First-principles data

Calculations on a C atom (in a molecule with no bond to the surface; bonded to H, C and N; C-C 1.37 Å, C-N 1.37 Å) of intact adsorbed imidazole on Si(100)-(2×1) with every dimer capped by one OH and one H, the OH groups aligned on one side of the row (coverage 0.85 per nm²) with PBEsol ΔSCF on r2SCAN+rVV10 geometries (remark: not checked against measurements; the surface is metastable, as it has a lower form) yield a core-level C 1s binding-energy shift (relative to C bonded to H, C and N in gaseous imidazole, 1.37 and 1.37 Å from its heavy neighbours) of -0.32 eV.